Simulation summary

The neutral Al vacancy ($\mathrm{V_{Al}}$) in cobalt aluminum silicide (CoAlSi) (space group #11) (under aluminum-rich conditions) was studied in r2SCAN, where its formation energy E$_{f}$ equals 1.99 eV.
Within r²SCAN+rVV10, a neutral Se vacancy in TaSe3 (space group P21/m) (site 2e at 0.74 0.25 0.61, Se-rich) is found to have a formation energy E$_{f}$ of 1.09 eV.
A neutral N vacancy in CdCN2 (space group R-3m) (N-rich) was studied in r2SCAN, where its formation energy E$_{f}$ equals 2.68 eV.
Within r2SCAN, a neutral Al vacancy defect ($\mathrm{Vac_{Al}}$) in Al$_{8}$Fe$_{4}$Ho (space group I4/mmm) (8i, frac. coords. 0.34 0 0, μ_Al at the Al-rich limit) is found to have a formation energy E$_{f}$ of 2.35 eV.
Within r2SCAN, the neutral Cu vacancy ($\mathrm{V_{Cu}}$) in γ′-Cu$_{3}$Al (lattice site 2a (0.25 0.25 0.17), μ_Cu at the Cu-rich limit) is found to have a formation energy E$_{f}$ of 1.08 eV.
Within r2SCAN, a neutral Ga vacancy in Ca3Ni4Ga4 (space group I-43m) (Ga-rich) is found to have a formation energy E$_{f}$ of 2.20 eV.
The neutral Ge vacancy ($\mathrm{V_{Ge}}$) in GeAs$_{4}$Te$_{7}$ (space group #164) (under germanium-rich conditions) was studied in r²SCAN+rVV10, where its formation energy E$_{f}$ equals -0.12 eV.
The neutral Co vacancy ($\mathrm{V_{Co}}$) in cobalt titanium sulfide (CoTi$_{4}$S$_{8}$) (space group #12) (under cobalt-rich conditions) was studied in r2SCAN, where its formation energy E$_{f}$ equals 0.67 eV.